First-principles data

Compound & Space group & Method & Average volume per atom [Å³ per atom] \\
\hline
ScCrPt4Ga2 & P4/mmm & r²SCAN & 15 \\